crystal, symmetry, system, method, result
Au1 Cu4 Er1, F-43m, ε_biax = +1.2% in the (001) plane, GGA-PBEsol, density 11.82 g/cm³; mean distance to the nearest neighbour 2.598 Å; shortest distance from Cu to its first shell of neighbours 2.457 Å; longest distance from Cu to its first shell of neighbours 2.510 Å; strain normal to the (001) plane -1.245 %
As6 Mg4 Nb1 V1, Cm, -, r²SCAN, density 4.088 g/cm³; mean distance to the nearest neighbour 2.504 Å; lattice constant a 7.684 Å; lattice constant b 13.53 Å; lattice constant c 5.397 Å; β of the conventional cell 90.14 °
ZnPd3Cu4, Im-3m, -, r²SCAN, density 10.16 g/cm³; mean distance to the nearest neighbour 2.569 Å; lattice constant a 5.932 Å; mean distance from Pd to its 8 nearest neighbours 2.569 Å; mean distance from Zn to its 8 nearest neighbours 2.569 Å
Cd1 Mg1 Se1 Te1, R3m, -, r²SCAN, density 4.627 g/cm³; mean distance to the nearest neighbour 2.685 Å; lattice constant a 4.429 Å; lattice constant c 21.76 Å; mean distance from the Cd site to its 4 nearest neighbours 2.756 Å